Calculated properties

a (100)-oriented H₈KN₃ surface (space group C222₁) (top layer half a plane of K, then 2 H) was studied in r2SCAN+rVV10, where its tensile surface stress averaged over directions equals 0.1 N/m.
Within r2SCAN meta-GGA, a (301)-oriented divanadium trisulfide surface (space group P1̄) (top layer V₂S₃, then V₂S₃) is found to have a tensile surface stress averaged over directions of 0.2 N/m.
Within r2SCAN meta-GGA, a (130)-oriented BiO₇Ti₈ surface (space group Cmmm) (top layer half a plane of Bi, then O) is found to have a tensile surface stress averaged over directions of 0.9 N/m.
Within r2SCAN+U, a (110)-oriented alpha-nickel(II) molybdate surface (top layer half a plane of O, then Mo) is found to have a tensile surface stress averaged over directions of 1.1 N/m.
a (101)-oriented C₁₀H₄O₄Pb surface (space group P1̄) (top layer O, then O and C) was studied in r2SCAN+rVV10, where its tensile surface stress averaged over directions equals 0.0 N/m.
Within r2SCAN+rVV10, a (010)-oriented CdSeTe₄Zn₄ surface (space group Imm2) (top layer Zn, then Te, Te, Zn and CdSe) is found to have a tensile surface stress averaged over directions of 0.0 N/m.
a (110)-oriented B1 lanthanum monoarsenide surface (top layer LaAs, then LaAs) was studied in r2SCAN+rVV10, where its tensile surface stress averaged over directions equals 0.9 N/m.
Within r2SCAN meta-GGA, a (0001)-oriented O₆RhSrTe surface (space group P312) (top layer half a plane of Sr, then 3 O) is found to have a tensile surface stress averaged over directions of -1.0 N/m.
a (111)-oriented Cu₂O₈Ti₃ surface (space group C2/m) (top layer O, then CuTiO₂) was studied in r2SCAN meta-GGA, where its tensile surface stress averaged over directions equals -0.8 N/m.
Within r2SCAN+rVV10, a (001)-oriented AsP₂Te₃Y₆ surface (space group C2/m) (top layer half a plane of Te, then 3 Y) is found to have a tensile surface stress averaged over directions of 0.8 N/m.
Within r2SCAN meta-GGA, a (110)-oriented AlLi₂Rh surface (space group F4̄3m) (top layer AlLi2Rh, then AlLi2Rh) is found to have a tensile surface stress averaged over directions of 0.0 N/m.
Within r2SCAN meta-GGA, a (101)-oriented Ga₂Ti surface (space group I4₁/amd) (top layer Ga, then Ga, Ga and Ti) is found to have a tensile surface stress averaged over directions of 2.4 N/m.
a (0001)-oriented InS₂Sc surface (space group P6₃/mmc) (top layer half a plane of In, then S) was studied in r2SCAN meta-GGA, where its tensile surface stress averaged over directions equals 0.2 N/m.
Within r2SCAN meta-GGA, a (010)-oriented Sc₃Te surface (space group Cmcm) (top layer Te, then 2 Sc) is found to have a tensile surface stress averaged over directions of 1.1 N/m.
Within r2SCAN meta-GGA, a (011)-oriented Ga₃La₂Ru₂ surface (space group P1̄) (top layer LaGa, then Ru) is found to have a tensile surface stress averaged over directions of 0.2 N/m.
The (110) surface of LaNi2Al3 (space group Cmcm) (ending in Al over La) was studied in r2SCAN meta-GGA, where its tensile surface stress averaged over directions equals 1.6 N/m.
a (100)-oriented GaZr₂ surface (space group I4/mcm) (top layer half a plane of Ga, then Zr) was studied in r2SCAN meta-GGA, where its tensile surface stress averaged over directions equals 2.2 N/m.
Within r2SCAN meta-GGA, a (101̄)-oriented Ag₂CaF₈Ir surface (space group P2/m) (top layer 2 F, then F) is found to have a tensile surface stress averaged over directions of 0.6 N/m.
a (001)-oriented dirubidium pentasulfide surface (space group P2₁2₁2₁) (top layer S, then RbS) was studied in r2SCAN+rVV10, where its tensile surface stress averaged over directions equals 0.1 N/m.
a (010)-oriented CuNi surface (space group Pmmn) (top layer CuNi, then CuNi) was studied in r2SCAN meta-GGA, where its tensile surface stress averaged over directions equals 2.2 N/m.
a (010)-oriented NSiTi₃ surface (space group Cmcm) (top layer half a plane of Si, then half a plane of Si and 2 Ti) was studied in r2SCAN meta-GGA, where its tensile surface stress averaged over directions equals 0.7 N/m.
a (101̄0)-oriented Co₃FeGa₂ surface (space group P3̄m1) (top layer FeCo₂Ga, then Co₂Ga₂) was studied in r2SCAN meta-GGA, where its tensile surface stress averaged over directions equals 1.5 N/m.
Within r2SCAN meta-GGA, the (110) surface of SmRh3B (space group Pm-3m) (ending in half a plane of Rh over SmRhB) is found to have a tensile surface stress averaged over directions of 2.0 N/m.
Within r2SCAN meta-GGA, the (001) surface of Sc3Pt2Au (space group P4/mmm) (ending in half a plane of Au over Sc) is found to have a tensile surface stress averaged over directions of 1.2 N/m.